Simulation summary

Calculations on the product complex formed when SnCl4 exchanges ligands with Al(N(CH3)2)3 in the gas phase, giving Sn(N(CH3)2)Cl3 and Al(N(CH3)2)2Cl (spin-zero state) with ωB97X-D3(BJ) yield an entropy relative to the separated reactants at 298 K and 1 bar of -202.1 J/(mol K), a d(Sn–N) of the additional bond between the reactants of 2.19 angstrom, a Sn–N Mayer BO (additional inter-reactant bond) of 0.58 and a Hirshfeld partial charge summed over the first reactant's atoms of -0.25 e.
With ωB97X-D3(BJ), we obtain for the post-reaction complex of the abstraction InCl3 + GeH3 → InCl2 + GeH3Cl in the gas phase (doublet spin state) an entropy relative to the separated reactants at 298 K and 1 bar of -130.7 J/(mol K), a Hirshfeld partial charge summed over the first reactant's atoms of -0.26 e and an integrated spin density on the atoms of reactant 1 of 0.99.